Simulation summary

We ran r2SCAN+rVV10 on Sn3Bi3Sb (P-1) and found that its atomic volume is 30.6 Å^3/atom.
We ran DFT-r2SCAN on Ag2Zn9Ga (P4/mmm) and found that its average Bader charge of Ag is -0.36 e, its average Bader charge of Zn is 0.09 e and its average Bader charge of Ga is -0.14 e.